Computed values

amorphous SiO<sub>2</sub> with 4.1 OH per 100 Å² of surface, reaction O-H* + MoO2Cl2 → O-MoO2Cl* + HCl at a full inhibitor layer of butyl(dimethylamino)dimethylsilane (bound by SiMe2(nBu)(NMe2) + H* → SiC6H15* + C2H7N; 2.1 per nm²), 1.45 nm² cell, gas at 10 Pa / transition-state theory on HSE06-D3(BJ)//r2SCAN+rVV10 (remark: not checked against measurements; one patch of a glass that a learned potential made; the slab has a lower form; with estimated vibrations) / Arrhenius activation energy E<sub>a</sub> with the adsorbed state as initial state, T = 400 °C: 0.93 eV / log10 of the rate constant from the adsorbed state in s⁻¹ at 400 °C: 5.3 / log10(k_−1/s⁻¹) for the reverse step at 400 °C: 10.3 / base-10 logarithm of the reactive sticking coefficient, 400 °C: -7.1